First-principles data

## bare (100) face of TiN, W atom (bonded to O and 4 Cl, and to N of the surface) of intact adsorbed WOCl4, adsorption density 0.86 nm⁻²
r2SCAN ΔSCF on r2SCAN+rVV10 geometries results
remark: not checked against measurements; less sure for a transition metal in a compound
core-level W 4f7/2 binding-energy shift (relative to W bonded to O and 4 Cl in gaseous WOCl4, after adding the adsorbate-free surface's work function): -7.20 eV
initial-state part of the W 4f7/2 shift (relative to W bonded to O and 4 Cl in gaseous WOCl4, after adding the adsorbate-free surface's work function): -3.67 eV
final-state (screening) part of the W 4f7/2 shift (relative to W bonded to O and 4 Cl in gaseous WOCl4, after adding the adsorbate-free surface's work function): -3.53 eV

## loss of one N atom from adsorbed N₂O to the Mo(110) surface, leaving NO* and N*, at a (CH₃)₃CN precoverage of 2.9 per nm², lateral cell area: 1.75 nm²
r2SCAN+rVV10//rev-vdW-DF2 results
remark: the same calculation in rev-vdW-DF2 missed its lab check on clean surfaces' barriers
reverse activation barrier from the separately adsorbed products: 2.86 eV
energy of the transition state relative to the gas-phase reactant: -2.57 eV

## loss of one Cl atom from adsorbed RhCl₃ to the Rh(111) surface, leaving RhCl₂* and Cl*, at a C₂H₅ precoverage of 5.0 per nm², lateral cell area: 1.01 nm²
harmonic transition-state theory on optB88-vdW//rev-vdW-DF2 results
remark: the same calculation in rev-vdW-DF2 missed its lab check on clean surfaces' barriers; an adsorbed state may be short-lived; it may split as it lands; no saddle, and the path may rise further; may be too fast, as any rise to the separated fragments isn't counted
log10 of the forward rate constant in s⁻¹ (200 °C): 9.9
log10 of the forward rate constant in s⁻¹ (300 °C): 10.3
log10 of the forward rate constant in s⁻¹ (400 °C): 10.6

## AbC AcB-stacked antiparallel heterobilayer of MgCl₂ on SnS₂, stacking written from the bottom layer up, anion sites capitalized, lattice mismatch fully accommodated by strain
HSE06 on r2SCAN+rVV10 geometries results
remark: not checked against measurements
calculated band gap: 2.5 eV